Crystal  System  Functional  Remark  E_seg^FS, substitutional solute from bulk CoSi2 to the CoSi2 fracture surface (negative = bound) [eV]
Sb occupying an interfacial Si site in the coincidence-matched Si-terminated CoSi2(111)/N-terminated WC-type TaN(0001) heterostructure  one impurity atom per 0.86 nm², near-coincidence match of 7:12 surface cells, in-plane rotation 10.9°, misfit accommodated by straining TaN -2.2% and -2.2%  DFT (r2SCAN)  not checked against measurements; an idealized interface, with no sites tried inside the TaN; a lower structure may exist; the clean interface may be only metastable; the conductor would break within itself first; the fracture surfaces are metastable  -2.38